Computed values

DFT (LDA) predicts that β-TaNO (+1.6% biaxial strain in the (010) plane, other dimensions held) has a strain energy Es of 10.50 meV atom⁻¹ and an average of the two in-plane principal stresses (tension taken as positive) of 10.19 GPa.
SevenNet-0 (machine-learned potential) gives TaHg3 (space group Pm-3m) (remark: without LO-TO splitting) a highest optical phonon frequency at Γ of 122 1/cm.
DFT (PBE) predicts that trigonal ScGaN2 (space group P3m1, no. 156) has a polycrystalline shear modulus in the Voigt-Reuss-Hill approximation of 58.48 GPa, an E_Hill of 154.7 GPa, a stiffness matrix element C11 of 242.8 GPa, a stiffness matrix element C12 of 106.3 GPa and a stiffness matrix element C13 of 105.5 GPa.
DFT (PBEsol) predicts that triclinic La4LuSc3O12 (space group P-1, no. 2) (+1% uniaxial strain along [001]) (remark: doubtful) has a hole eff. mass (directional harmonic avg.) of 1.101 m₀.